Simulation summary

formula; system; method; remark; harmonic wavenumber (intensity-weighted mean) [cm-1]
α-cristobalite SiO2(101) with 4.9 single silanols per nm²; "band of the Si-O stretch of OH bonded to Si (mixed with the motion of the slab's own bonds; bend of OH bonded to Si; 5 modes per cell) at the reacting site before the step O-Ru(C5H5)(CO)2* + H2O → O-Ru(OH)(CO)2* + CpH (earlier: RuCpEt(CO)2 binds at O-H and loses Et as C2H6), 1.6 nm² cell"; rev-vdW-DF2; such values missed their lab check in r2SCAN+rVV10; 886